crystal	symmetry	case	theory	remark	substitution energy [eV]
Hf₄AlC₂Se	P-6m2, no. 187	Br incorporated on the Se sublattice, 1/4 substitution	r²SCAN	-	1.43
CaPd₄Ge₂	P4₂/mnm, no. 136	Li incorporated on the Pd sublattice, 1/16 substitution	GGA-PBEsol	-	0.24
ScZr₃Zn₈	P3m1, no. 156	Mg incorporated on the Zr sublattice (next to 12 Zn and 4 Zr), 1/9 substitution	HSE	doubtful: it includes the strain energy of another functional's geometry	0.37
In3GaAsSb3	R3m	Cd substituting for In (next to 3 As and 1 Sb), 1 in 12	r2SCAN+SOC	-	0.45
Rh₃Co₁₃	P-6m2, no. 187	Cu incorporated on the Rh sublattice (site 1 of 2), 1/9 substitution	r²SCAN	-	0.56
Yb2CdS4	I41/amd	Bi substituting for Cd, 1 in 4	r²SCAN	doubtful	0.27
Zr₂Pd₉Al	P4/mmm, no. 123	Ta incorporated on the Zr sublattice, 1/4 substitution	HSE	-	1.47
YSc₂Pt₉	P4/mmm, no. 123	Ta incorporated on the Sc sublattice, 1/4 substitution	MACE-MPA-0 (machine-learned potential)	-	1.00
cubic zirconium trialuminide	-	Ta incorporated on the Zr sublattice, 1/8 substitution	r²SCAN	doubtful	1.35
Fe₃Al₂Ge	P6₃/mmc, no. 194	Ru incorporated on the Fe sublattice, 1/18 substitution	r²SCAN	-	-0.31
SrY₂O₄ (strontium yttrate)	Cmcm, no. 63	Na incorporated on the Sr sublattice, 1/4 substitution	SCAN+rVV10	doubtful: it includes the strain energy of another functional's geometry	4.89
Pb₂CdS₃	Imm2, no. 44	P incorporated on the S sublattice (4-fold site), 1/15 substitution	r²SCAN	-	2.33